Task: estimate the PBEsol result for CoFe<sub>14</sub>Ge (space group Cmmm, orthorhombic).
Answer: mean spin polarisation of a current that phonons alone scatter 68 %, largest spin polarisation along any direction of a current that phonons alone scatter 74 %, size of the mean spin polarisation of a current that phonons alone scatter 68 % and phonon-limited resistivity at 300 K along the best direction 19.74 μΩ cm